Q: What does r²SCAN give for an In atom (neighbours O at 2.07, 2.12, 2.16, 2.27, 2.27 and 2.30 Å; nearest metal In at 3.09 Å; 2.69 Å from the defect) at interstitial H (charge +1; as a hydroxyl; nearest metals In at 2.4 Å, In at 2.4 Å, In at 2.5 Å, In at 2.7 Å and In at 3.5 Å) in amorphous In2O3 (remark: not checked against measurements; a learned potential made the glass; the structure isn't a minimum in HSE06; without the cell's charged background, about 0.2 eV higher per unit of positive charge; with the core hole its sign may differ)?
A: The initial-state In 1s core-level binding energy shift relative to the In average in the defect-free film is 0.09 eV and the change in the atom's initial-state In 1s binding energy on introducing the defect is 0.31 eV.